Within Ziman's formula (on r²SCAN's electron-phonon coupling, with PBEsol's spin-orbit correction), Hf2O2Sb in I4/mmm is found to have a temperature coefficient of the phonon-limited resistivity at 300 K (r2SCAN, with any spin-orbit correction) of 0.403 % per K. Cd2Mn3O8 in C2/m (temperature: 300) was studied in Boltzmann equation in PET-OMat, on a structure that the potential relaxed and DFT didn't (remark: without scattering by spins), where its mean lattice thermal conductivity κ_L at 300 K (BTE, machine learning potential) equals 7.63 W/m-K, its largest eigenvalue of the κ_l tensor at 300 K (MLIP + BTE) equals 9.30 W/m-K, its LTC in the most thermally resistive direction at 300 K from the phonon Boltzmann equation with MLIP force constants equals 5.27 W/m-K, its lattice thermal conductivity anisotropy ratio κ_max/κ_min at 300 K (BTE, machine-learned potential) equals 1.76, its mean phonon thermal conductivity κ_ph at 300 K for isotopically pure material (Boltzmann transport, machine-learned force field) equals 7.71 W/m-K and its 300 K lattice thermal conductivity (LTC) along a from the Peierls–Boltzmann equation using a machine-learned potential equals 5.93 W/m-K. Within DFT (r2SCAN), LiMgGe in F-43m is found to have a G of 14 GPa and a modulus of elasticity of 38 GPa. Within DFT (r2SCAN), sodium yttrium oxide in C2/c is found to have a heat of formation of -3.1 eV per atom. Within hybrid DFT (HSE06), BaGe3O4 in P-62c is found to have a heat of formation of -1.7 eV per atom. Al2SiTe in I-42d was studied in AMSET without the carriers' screening of phonons (r²SCAN's bands fitted to HSE06's, with spin-orbit coupling), where its p-type carrier mobility at 600 K computed with AMSET equals 56 cm2/V·s, its maximum p-type power factor at 600 K from AMSET equals 32.4 μW/(cm K²), its p-type Seebeck coefficient S (10¹⁹ cm⁻³, 600 K, AMSET) equals 394 μV/K, its dimensionless figure of merit at 600 K, optimized over hole concentration, for an assumed phonon thermal conductivity equals 0.89, its AMSET-calculated p-type mobility at 600 K along the axis with the second-highest mobility equals 60 cm2/V·s and its Fröhlich scattering rate for holes in the pristine material at 600 K equals 47.8 per ps. Ag2GaInS4 in I-42m was studied in DFT (r2SCAN), where its crystallographic density D_x equals 4.78 g cm⁻³, its ΔE vs. competing phases equals 19 meV atom⁻¹ and its cohesive energy equals 3.42 eV per atom. Ge2Hf2Zr in P4/mbm was studied in r²SCAN, for the best-conducting or the mean polarisation (remark: above a zero of ε1 at 1.16 eV that is too damped to count), where its lowest plasmon energy (best-conducting or mean polarization) equals 18.27 eV. SrCaSn in Pnma was studied in Boltzmann equation in r²SCAN+rVV10, where its relative coherence contribution to the lattice thermal conductivity at 300 K (BTE, r2SCAN) equals 5.01 %, its κ_ph anisotropy ratio (max/min, 300 K, r2SCAN-BTE) equals 1.23, its worst-direction phonon thermal conductivity k_ph at 300 K (Boltzmann transport, r2SCAN) equals 1.97 W/m-K, its mean relative spectral width of the phonon modes at 300 K from Boltzmann transport theory at the r²SCAN level equals 1.27 % and its average lattice thermal conductivity at 300 K (r2SCAN+rVV10) equals 2.17 W/m-K. Within r²SCAN+U, βII-lithium iron silicate is found to have a largest atomic magnetic moment of 3.34 Bohr magnetons, a μ_0M_s of 0.00 T and a ferromagnetic stabilization energy relative to the lowest competing magnetic order of -4 meV per magnetic atom. Cu2Ge in P63/mmc was studied in DFT (r2SCAN), where its crystallographic density D_x equals 8.32 g cm⁻³, its cohesive energy equals 3.73 eV per atom and its D(E_F) equals 0.287 per eV per atom. Within HSE06 with independent particles, Sr5Sb2O2 in Ima2 is found to have an ε_∞ (HSE06-IPA) of 6.05 and a HSE06 absorption coefficient at 193 nm of 90.68 per μm.